First-principles data

- tetragonal Sr2TiRuO6 (space group #123): PBE net magnetization 0.0 μB per atom